Simulation summary

| Formula | Symmetry | Case | Functional | Result |
|---|---|---|---|---|
| RhNiCu2Al4 | Imm2 | - | r2SCAN | average volume per atom 13 A^3/atom |
| neptunium tribromide | P63/m | ε_biax = +2.4% in the (0001) plane | PBEsol | net magnetic moment μ 1.0 μB/atom |